Computed values

monoclinic ordered OsOBr0.5Cl1.5 (#5) by TM (remark: doubtful: it includes the strain energy of another functional's geometry) => energy of mixing from OsOCl2 and OsOBr2 in the Immm structure 2.201 meV/atom